We ran r²SCAN on r²SCAN+rVV10 geometries on a surface Ru atom (bonded to 9 Ru, and to N of the adsorbate; 0.1 Å above the adsorbate-free surface's top heavy atom) beside reacted SiH2(NEt2)2 (split into C8H20N2Si (on Ru) and 2 × H (on Ru)) on clean Ru(0001) surface (adsorbed at an areal density of 0.63/nm²) (remark: other products may be lower) and found that its Bader charge of Ru (ground state) is 0.11 e and its Bader charge of Ru (with the core hole, counting its charge) is -0.18 e.